We ran B2GP-PLYP-D3(BJ)//ωB97X-D3(BJ) on the gas-phase dissociative electron attachment e⁻ + SnEtCl2 → SnCl2 + C2H5⁻ (remark: not checked against measurements) and found that its thermochemical threshold energy at 0 K is 1.15 eV.
When gas-phase negative ion formation via e⁻ + TaCl3(NH2) → TaCl2(NH2)⁻ + Cl is calculated with B2GP-PLYP-D3(BJ)//ωB97X-D3(BJ) (remark: not checked against measurements; a ground state's spin is unsure), the thermochemical threshold energy at 0 K is 3.58 eV.